RPBE//rev-vdW-DF2 predicts that the reaction Al(CH3CH(CH2)CH3)2Br* → Al(CH3CH(CH2)CH3)Br* + CH3CH(CH2)CH3* on Al-terminated Al3Ti(110) (remark: no saddle, as the path falls straight to the products) has an energy of the proposed path's top above the adsorbed reactant of 0.01 eV and an energy of the proposed path's top relative to the gas-phase reactant of 0.01 eV. PBEsol on HSE06 geometries predicts that a pair made of a missing N atom and Si-site Al in β-trisilicon tetranitride in P63/m (charge -1, spin 1/2, on the N site with 3 Si at a mean 1.73 Å, about Cs symmetry, nucleus: N with 3 Si at 1.73 to 1.76 Å, 3.6 Å from the atom with the most spin, mean of 2 alike) has an isotropic ¹⁴N hyperfine coupling a of 9.19 MHz, an axial ¹⁴N hyperfine coupling b (A∥ = a + 2b) of 0.79 MHz, a quadrupole coupling eQVzz/h of ¹⁴N of -2.19 MHz and a net spin on the atom (in its Voronoi cell) of 0.016 electrons. LAK on r2SCAN geometries predicts that an In atom (bonded to 6 O at 2.04 to 2.40 Å) in amorphous InGaO_x (In/Ga = 1/1) (defect-free, quenched sample 2) (remark: such values missed their lab check, which had only other elements; a learned potential made the glass) has a quadrupole coupling C_Q of ¹¹⁵In of -347 MHz. r2SCAN+rVV10 gives wurtzite-type GaN with iron substituted on 25% of the cation sites (stress-free, one quasi-random Ga36Fe12N48 cell) (remark: this method missed its lab check; the gap is narrow, which makes responses unsure; an electronic state is unsure) an optical permittivity perpendicular to c of 6.39 and an optical permittivity along c of 6.64.